DFT results

Ge (Fd-3m) with Se on 1.56% of the Ge sites (6.8×10²⁰ cm⁻³), periodic array of neutral dopants, at the undoped r2SCAN lattice, no spin-orbit coupling, conduction band edge taken at L by r2SCAN (remark: not checked against measurements; its carriers are neither clearly free nor bound) → CBM-referenced Gamma-valley energy of the dopant-free host -0.062 eV, dopant-induced change in the offset of the zone-center conduction valley from the band edge -0.022 eV, energy of the Δ valley (0.81 of the way from Γ to X) above the conduction band minimum in the undoped host 0.346 eV
germanium (space group Fd-3m) with a substitutional sulfur concentration of 1.4×10²¹ atoms/cm³ (3.12 at.%), periodic array of neutral dopants, at the undoped r2SCAN lattice, no spin-orbit coupling, conduction band edge taken at L by r2SCAN (remark: not checked against measurements; its carriers are neither clearly free nor bound) → CBM-referenced Gamma-valley energy of the dopant-free host -0.062 eV, energy of the Δ valley (0.81 of the way from Γ to X) above the conduction band minimum in the undoped host 0.346 eV